{"compound": "Pt on Se's site in free-standing monolayer 1T-PtSe2", "method": "dielectric-dependent range-separated hybrid r2SCAN", "remark": "such values missed their lab check", "transition level above valence band (0/-1) [eV]": 2.48, "transition level below conduction band (0/-1) [eV]": 0.00, "transition level relative to the vacuum level (0/-1) [eV]": -3.97}
{"compound": "otherwise adsorbate-free Ge(001)-(2×1) capped by one monolayer of Si", "system": "reaction H* + H* → H2(g) (recombinative desorption) at the two atoms of one dimer (Si-H and Si-H), lateral cell area of 2.56 nm²", "method": "r2SCAN+rVV10", "H-H distance at the transition state (a bond that the reaction forms) [Å]": 0.97, "Si-H distance at the transition state (a bond that the reaction breaks, shorter of two) [Å]": 1.67, "Si-H distance at the transition state (a bond that the reaction breaks, longer of two) [Å]": 2.04, "lower bound on the transition state's imaginary frequency [cm-1]": 821}
{"compound": "the aqueous cleavage of the In-O bond of [In(OH)3-OSi(OH)3]⁻ (a cluster model of a silicate of In) by acid hydrolysis with H3O⁺", "system": "3 further explicit waters, etchant at 1 mol/L, hydrolysis", "method": "LC-ωPBE-D3(BJ)/SMD//B3LYP-D4", "remark": "this method missed its lab check; includes the metal's uptake of water; the metal may hold too few waters; forms with a further bridge, which can be much lower, were left out", "Gibbs energy of the reactant complex relative to the separated reactants (25 °C) [kJ/mol]": -43.9, "Gibbs energy of the transition state relative to the separated reactants (In-O breaks, 25 °C) [kJ/mol]": -6.3, "Gibbs energy of the product complex relative to the separated reactants (25 °C) [kJ/mol]": -32.8}
{"compound": "wurtzite GaN", "space_group": "P63mc", "system": "vacancy on N's site, charge +1, no free-carrier scattering, 1e20 defects/cm³, averaged over directions", "method": "r2SCAN + T-matrix and Boltzmann transport", "remark": "this method missed its lab check on dopants that give free carriers; the defect's scattering is probably a little low; a lower structure may have been missed; this charge state may not be the stable one", "lattice thermal conductivity at 300 K (free paths limited by boundaries to 20 nm) [W/(m K)]": 16.0, "lattice thermal conductivity at 300 K (free paths limited by boundaries to 100 nm) [W/(m K)]": 31.7, "lattice thermal conductivity at 300 K (free paths limited by boundaries to 1000 nm) [W/(m K)]": 51.6}
{"compound": "Si(100)-(2×1):H with one H on each dimer atom", "system": "etch step (*Ge)2(*SiH)SiH + H(g) → (*Ge)2SiH2 + *SiH• (H• breaking the Si-Si dimer bond; Ge in place of two of the site's Si neighbours), A = 1.18 nm² per surface cell", "method": "ωB97M-V//r2SCAN+rVV10", "remark": "not checked against measurements", "reaction energy (from the separated reactants to the product) [eV]": -1.27}
{"compound": "Ge4Se3S", "space_group": "P-1", "system": "Hf on Ge's site, an ordered alloy, on the 2i site with 1 S + 2 Se neighbours at a mean 2.53 Å", "method": "r2SCAN+rVV10", "remark": "this charge state isn't settled", "Bader charge of the Hf atom (defect charge 0) [e]": 1.79}
{"compound": "amorphous indium gallium zinc oxide with an atomic ratio of In:Ga:Zn = 4:2:3", "system": "O atom (bonded to 2 In and 2 Zn; 3.14 Å from the defect) at an O vacancy holding two H (charge 0; as two H on metals; the missing O was bonded to 3 In; nearest metals In at 1.9 Å, In at 2.2 Å, In at 2.3 Å, Zn at 2.9 Å and Zn at 3.2 Å)", "method": "LAK on r2SCAN geometries", "remark": "such values missed their lab check; a learned potential made the glass", "quadrupole coupling C_Q of ¹⁷O [MHz]": 1.77}
{"compound": "gas-phase reaction H2O + Si(CH3)(OSiH3)3 → CH4 + Si(OH)(OSiH3)3", "system": "second reactant: a molecular model of a methyl; surface modeled: a low-k organosilicate", "method": "transition-state theory with Eckart tunneling on r2SCAN-D4//ωB97X-D3(BJ)", "remark": "not checked against measurements", "log10 of the rate constant in cm³ molecule⁻¹ s⁻¹ (100 °C, high-pressure limit)": -36.3, "log10 of the rate constant in cm³ molecule⁻¹ s⁻¹ (200 °C, high-pressure limit)": -31.7, "log10 of the rate constant in cm³ molecule⁻¹ s⁻¹ (300 °C, high-pressure limit)": -28.6, "log10 of the rate constant in cm³ molecule⁻¹ s⁻¹ (400 °C, high-pressure limit)": -26.4}
{"compound": "the gas-phase dissociation As(CF3)⁺ (rearranged) → As⁺ + CF3", "method": "ωB97M-V//ωB97X-D3(BJ)", "remark": "not checked against measurements; an atom's spin-orbit lowering may be too small", "dissociation energy at 0 K [eV]": 3.47}
{"compound": "amorphous InGaZnO4 of low density (5.53 g/cm³)", "system": "Ga atom (bonded to 4 O; 3.35 Å from the defect) at interstitial H (charge -1; as H on metal; nearest metals Zn at 1.7 Å, In at 1.9 Å, Zn at 3.0 Å, Ga at 3.3 Å and Ga at 3.5 Å)", "method": "HSE06 on r2SCAN geometries", "remark": "such values missed their lab check; a learned potential made the glass; usually not the lowest form at this charge", "quadrupole coupling C_Q of ⁷¹Ga [MHz]": -22.9}
{"compound": "MoO3 adsorbed on Mo(321)", "method": "rev-vdW-DF2", "zero-point energy change on adsorption [eV]": 0.03, "net Bader charge on the adsorbate [e]": -1.62, "work function change on adsorption (one adsorbate per 1.11 nm²) [eV]": 0.17, "highest harmonic wavenumber of the adsorbate [cm-1]": 678}
{"compound": "clean TiN(100) slab", "system": "C atom (bonded to 2 H, C and Al; one of 2 alike) of intact adsorbed AlEt3, adsorbed at an areal density of 0.86/nm²", "method": "r2SCAN on r2SCAN+rVV10 geometries", "remark": "the hole is probably overscreened in this small cell", "Bader charge of C (with the core hole, counting its charge) [e]": -1.31, "adsorbate's gain of Bader electrons with the core hole (which overstates the charge transfer)": 0.38}
{"compound": "amorphous indium gallium zinc oxide with an atomic ratio of In:Ga:Zn = 1:1:2", "system": "O atom (bonded to 1 In, 1 Ga and 1 Zn; to 1 In, 1 Ga and 3 Zn without the defect; 2.89 Å from the defect) at an O vacancy (charge +2; the missing O was bonded to 2 In and 2 Zn; nearest metals Zn at 1.7 Å, In at 2.6 Å, Ga at 3.0 Å, Zn at 3.1 Å and Zn at 3.2 Å)", "method": "HSE06 on r2SCAN geometries", "remark": "such values missed their lab check; a learned potential made the glass; includes a lasting rearrangement of the glass", "quadrupole coupling C_Q of ¹⁷O [MHz]": 3.82}
{"compound": "gaseous Ru(C2H4)(CO)4⁻", "system": "doublet, anion of: tetracarbonyl(ethylene)ruthenium", "method": "ωB97X-D3(BJ)", "zero-point energy [eV]": 2.329}
{"compound": "the reaction CCHCH2CH(O)CHC* + O* → CCHCH(O)CH2CC* + OH* on W(110)", "method": "rev-vdW-DF2", "remark": "not checked against measurements", "reaction energy (each species adsorbed separately) [eV]": 0.30}
{"compound": "4H-silicon carbide", "system": "gadolinium-for-carbon substitution, 2a site, CN = 4 (Si), d_avg = 1.89 Å", "method": "r2SCAN with HSE06 band edges", "remark": "a charge may not be stable; an unsure finite-size correction; the host's gap may be too narrow; this method missed its lab check; 4f levels left out", "transition level above valence band (+5/+4) [eV]": 0.05, "transition level below conduction band (+5/+4) [eV]": 3.09}
{"compound": "one Al atom on free-standing monolayer 1H-MoS2 with one S vacancy in the upper face", "method": "RPBE on r2SCAN+rVV10 geometries", "remark": "the same calculation in r2SCAN+rVV10 missed its lab check", "binding energy (at its deepest site, against the free atom, positive if bound) [eV]": 2.10, "energy relative to the free atom (at the transition state for passing through) [eV]": 2.11, "energy relative to an adatom on the pristine sheet (at its deepest site) [eV]": -1.11, "energy relative to an adatom on the pristine sheet (at the transition state for passing through) [eV]": 3.10}
{"compound": "ferroelectric Pca21-phase HfO₂ with uncompensated V_O (6.25% of O sites)", "system": "uniform switching with interconversion of polar and spacer layers, Hf₃₂O₆₀ supercell, no external stress", "method": "r2SCAN meta-GGA", "remark": "not checked against measurements", "switching barrier [meV per formula unit]": 73.6, "energy of the reversed state relative to the start, with the dopants left in place [meV per formula unit]": 24.7, "spontaneous polarization (half the charge switched along c) [μC/cm²]": 52.4}
{"compound": "Co/Si-terminated CoSi₂(110) with adsorbed Co(CO)", "method": "r2SCAN+rVV10//rev-vdW-DF2", "remark": "the same calculation in rev-vdW-DF2 missed its lab check", "formation energy (against Co(s), CH4(g), H2O(g) and H2(g)) [eV]": 0.25}
{"compound": "amorphous In-Ga-Zn oxide (In:Ga:Zn = 3:1:2)", "system": "Ga atom (neighbours O at 1.83, 1.92, 1.93, 1.98 and 2.17 Å; nearest metal In at 3.09 Å), defect-free, quenched sample 4", "method": "r2SCAN ΔSCF", "remark": "not checked against measurements; a learned potential made the glass", "core-level Ga 2p binding-energy shift (relative to its element's mean in the defect-free film) [eV]": 0.02}
{"compound": "gaseous Ru(OH)3", "system": "name: trihydroxoruthenium", "method": "ωB97X-D3(BJ)", "Hirshfeld charge on the Ru atom [e]": 0.58, "Hirshfeld charge on each hydroxo ligand [e]": -0.19, "Hirshfeld spin population on the Ru atom": 0.95, "Hirshfeld spin population on each hydroxo ligand": 0.03}
{"compound": "bare silicon (001) wafer surface, 2×1 reconstructed", "system": "reaction SiH2Cl2(g) → SiHCl2* + H* (dissociative adsorption; SiHCl2 goes to the As atom and H to the Si atom) at the two atoms of one dimer (bare Si and bare As), lateral cell area of 2.36 nm²", "method": "rev-vdW-DF2//r2SCAN+rVV10", "remark": "not checked against measurements", "adsorption energy before reaction (negative if bound) [eV]": -0.47, "reaction energy (from the separated reactants to the product) [eV]": -1.17}
{"compound": "standard-density a-SiO₂ network prepared by the bond-switch technique", "system": "reaction Si-O + H2O → Si-OH + H-O of one molecule with one Si-O bond, site selected as typical, Si–O distance 1.6 Å, first shell of 4 O for the attacked Si and 2 Si for the leaving O, Si–O–Si = 156°", "method": "transition-state theory on r2SCAN+rVV10", "remark": "not checked against measurements; the glass is a bond-switching model; may be several orders of magnitude too high; no tunnelling or back reaction", "log10 of the rate constant in s⁻¹ (once the molecule is beside the bond, 25 °C)": -22.3, "log10 of the rate per bond in s⁻¹ (in equilibrium with the gas at 1 bar, 25 °C)": -22.3}
{"compound": "CH₂CHCHCO* + O* → CHCHCHCO* + OH* step on the (111) surface of Rh", "method": "r2SCAN+rVV10//rev-vdW-DF2", "remark": "the same calculation in rev-vdW-DF2 missed its lab check; the slab's lower magnetic state isn't used", "activation barrier from the separately adsorbed reactants [eV]": 1.67}
{"compound": "free-standing (101) slab of tetragonal (P42/nmc) ZrO₂ with 6 cation layers", "system": "indexed with a = 3.6 Å, b = 3.6 Å, c = 5.2 Å, clean slab, 2 Zr replaced by La in the middle layers, with 1 O vacancy, per 45 Å² cell", "method": "r2SCAN+rVV10", "remark": "not checked against measurements; the doped film is only metastable; the k-mesh can miss a band edge", "ionisation energy (face with the higher vacuum level) [eV]": 7.15, "ionisation energy (face with the lower vacuum level) [eV]": 6.66, "electron affinity (face with the higher vacuum level) [eV]": 3.41, "electron affinity (face with the lower vacuum level) [eV]": 2.92, "calculated band gap (counting any surface states) [eV]": 3.74}
{"compound": "Pd + Hf system (two neutral atoms in free space)", "system": "lowest-energy electronic state found", "method": "scalar-relativistic r2SCAN", "highest occupied orbital energy (0.35 Å apart) [eV]": -3.61, "highest occupied orbital energy (0.4 Å apart) [eV]": -3.29, "highest occupied orbital energy (0.45 Å apart) [eV]": -3.76, "highest occupied orbital energy (0.5 Å apart) [eV]": -3.67, "highest occupied orbital energy (0.6 Å apart) [eV]": -2.83, "highest occupied orbital energy (0.7 Å apart) [eV]": -4.00}
{"compound": "oxygen vacancy (V_O) in the vicinity of the Al₂O₃/Al₀.₂₅Ga₀.₇₅N(0001) interface", "system": "a-Al₂O₃/Al₀.₂₅Ga₀.₇₅N(0001) Ga-face, interface 1, 3.0 Å into the a-Al₂O₃, site bonded to 4 Al, E_F = E_VBM(Al₀.₂₅Ga₀.₇₅N), O₂ molecule reference", "method": "HSE06 hybrid DFT", "remark": "one site in one model; not checked against measurements", "formation energy (charge +1) [eV]": 3.27, "formation energy (charge 0) [eV]": 6.62}
{"compound": "LaF₃ (0001) surface", "system": "reaction La* + 3 F* → La vacancy + LaF3(g) at a top La atom (originally bonded to 9 F), A = 1.33 nm² per surface cell", "method": "rev-vdW-DF2//r2SCAN+rVV10", "remark": "not checked against measurements", "desorption energy of the etch product [eV]": 5.32}
{"compound": "non-crystalline In-Zn oxide of metal composition In:Zn = 1:5", "system": "Zn atom (neighbours O at 1.98, 1.99 and 2.00 Å; H at 1.71 Å; nearest metal Zn at 3.00 Å; 1.71 Å from the defect) at an O vacancy holding one H (charge -1; as H on metal; the missing O was bonded to 4 Zn; nearest metals Zn at 1.8 Å, Zn at 1.9 Å, Zn at 2.4 Å, Zn at 2.6 Å and Zn at 3.2 Å)", "method": "r2SCAN meta-GGA", "remark": "not checked against measurements; a learned potential made the glass; it may ionize in a larger cell; metals trap two of the electrons, and in HSE06 such forms are almost never as stable as charge +1; without the cell's charged background, about 0.2 eV higher per unit of positive charge; with the core hole its sign may differ", "initial-state Zn 1s binding-energy shift (relative to its element's mean in the defect-free film) [eV]": 0.82, "initial-state Zn 1s binding-energy shift (relative to the same atom without the defect) [eV]": 0.82}
{"compound": "gas-phase ion-pair dissociation e⁻ + C₆F₁₂O → CF₃CF₂C(O)C(CF₃)₂⁺ (rearranged) + F⁻ + e⁻", "system": "parent molecule: perfluoro(2-methyl-3-pentanone)", "method": "r2SCAN-D4//ωB97X-D3(BJ)", "remark": "not checked against measurements", "thermochemical threshold energy at 0 K [eV]": 9.13}
{"compound": "zinc-blende BP", "space_group": "F-43m", "system": "Ta on B's site, charge +2, Ta relaxed off the site, no free-carrier scattering", "method": "PBEsol (partly with r2SCAN force constants) + T-matrix and Boltzmann transport", "remark": "the same calculation in r2SCAN missed its lab check on dopants that give free carriers; from a small supercell, whose images affect the defect strongly", "threshold defect concentration (lowering the lattice thermal conductivity at 300 K by 10%) [cm⁻³]": 6.8e+17, "threshold defect concentration (lowering the lattice thermal conductivity at 300 K by 50%) [cm⁻³]": 1.4e+19}
{"compound": "gas-phase electron-impact dissociative ionization e + CF₃CH₂OH → CF₃⁺ + CH₂OH + 2e", "system": "parent molecule: 2,2,2-trifluoroethanol", "method": "PBE0-D3(BJ)//ωB97X-D3(BJ)", "thermochemical threshold energy at 0 K [eV]": 12.97}